DFT results

Compound; Symmetry; System; Functional; Computed bandgap energy [eV]
NbMo3; Immm, No. 71; external pressure of 8 GPa; HSE06; 0.00